With r²SCAN+rVV10, we obtain for SnHgAg2Se4 (Pmn21) a total magnetic moment per atom of 0.00 μB/atom.

Calculations on phosphorus at the sulfur position (P_S) in Al4Cd5S11 (C2) with the study of a defect (r²SCAN+rVV10, along one configuration coordinate) yield an acceptor emission bandwidth at RT of 0.44 eV and a Huang–Rhys parameter S of the defect center of 24.1.

With DFT-r2SCAN, we obtain for Ni4LaCa (F-43m) a cell volume per atom of 15.6 Å³ per atom.

Calculations on the (210) surface of GaPtTa (F-43m) with RPBE yield a DFT (RPBE) adsorption energy for C* of 1.27 eV.

Calculations on Ti32CuN28 (R32) with DFT-r2SCAN yield a cell volume per atom of 10.1 Å³ per atom.

With DFT-r2SCAN, we obtain for Re2TaC2 (P63/mmc) a density of 16.71 g/cm3, an energy relative to competing phases of 158 meV per atom, an atomisation energy per atom of 7.83 eV/atom and a density of states at the Fermi level of 0.32 per eV per atom.

With DFT-HSE06, we obtain for beta-TeO3 a total magnetic moment per atom of 0.00 μB/atom.

Calculations on TaRuTe4 (C2/m) (no spin) with DFT-r2SCAN yield a cell volume per atom of 27.6 Å³ per atom.

Calculations on VTlO3 (Pbcm) with r²SCAN+U+rVV10 yield a theoretical energy gap of 3.02 eV.

Calculations on VMoO2 (Pc) with r²SCAN+U yield a density of 5.89 g/cm3 and an energy relative to competing phases of 243 meV per atom.

With r²SCAN+rVV10, we obtain for Hf8HgGa2C4Bi4 (Pmm2) a surface energy weighted by Wulff facet area fractions of 0.42 J/m², a percentage of total facet area from the dominant form in the equilibrium morphology of 80 %, a flatness of the equilibrium crystal habit of 7.45, an elongation of the Wulff shape of 1, an equilibrium crystal shape (ECS) sphericity Ψ of 0.51 and a formation energy of a 5-nanometer particle of -0.552 eV/atom.

Calculations on the (010) surface of Li2Ta5Ru3Ir3Al2Sn3 (Imm2) with DFT-r2SCAN yield a surface energy σ of 2.24 J/m².